Simulation summary

| compound | space group | theory | remark | result |
|---|---|---|---|---|
| As₂CdMgRb₂ | P4̄m2, tetragonal | r2SCANh | - | calculated band gap 1.3 eV |
| Al₃AuNi₄ | P4/mmm, tetragonal | OFR2 | doubtful: it includes the strain energy of another functional's geometry | enthalpy of formation -0.5 eV atom⁻¹ |